DFT results

compound, space group, functional, shear modulus [GPa], Young's modulus [GPa], expt.
Ir7Rh3Ni2W4, Pm, DFT-r2SCAN, 158, 410, -
magnesium aluminate (MgAl2O4), Imma, DFT-r2SCAN, 131, 325, "MgAl2O4 (spinel, Fd-3m): shear modulus 110 GPa (298 K), Young's modulus 240 GPa (ceramic, 293 K)"
delafossite copper indium oxide, R-3m, r²SCAN+rVV10, 39, 107, -
WSi2N4, P63/mmc, r²SCAN+rVV10, 102, 248, -
Zn4YKP4, P-3m1, r²SCAN+rVV10, 43, 107, -
Zr4N5H, I4, DFT-r2SCAN, 137, 339, -
Sn3AgHf5, P63/mcm, DFT-r2SCAN, 60, 155, -
Mo3Al2N6, P6322, DFT-r2SCAN, 207, 500, -
La3YSe6, R-3, DFT-r2SCAN, 16, 43, -
Ir2KO4, Pmmn, DFT-r2SCAN, 32, 85, -
dysprosium fluorosulfide (DySF), P4/nmm, r²SCAN+rVV10, 67, 171, -
Sn3Ga5In7Zr5, I4/m, DFT-r2SCAN, 40, 104, -